Simulation summary

r²SCAN+rVV10 run on one Nb atom on free-standing graphene with a divacancy whose 4 rim atoms are replaced by O, where it lands, in a periodic sheet of 70 atoms finished: work function on the adatom side of the sheet = 3.89 eV
r²SCAN+rVV10 run on unpassivated GaAs(110) surface, removal of one surface atom as Ga(g), A = 1.35 nm² per surface cell (remark: not checked against measurements; an upper bound) finished: energy required for removal at the least strongly held site found, any ligands being taken from the surface = 5.01 eV